First-principles data

Task: estimate the PBEsol on HSE06 geometries result for a pair made of a substitutional chlorine impurity at the oxygen site and a substitutional scandium impurity at the zirconium site (ClO–ScZr) in monoclinic ZrO$_{2}$ (P2$_{1}$/c) (defect charge +1, S = 1/2, O position (3 × Zr, d$_{avg}$ = 2.09 Å), ~C1 point symmetry) (remark: this charge is never the stable one).
Answer: total spin population on the Cl atoms 0.15 electrons, total spin population on the O atoms 0.86 electrons, total spin population on the Sc atoms -0.01 electrons and total spin population on the Zr atoms -0.01 electrons